r2SCAN predicts that the S 2p XPS peak of NaCl-type cadmium sulphide (reference: 2H-TaS2, in space group 194) has a binding energy relative to the valence band maximum of 160.29 eV, a XPS chemical shift of -0.52 eV, a core-level shift excluding final-state screening of -0.83 eV and a BE shift due to core-hole screening of 0.30 eV.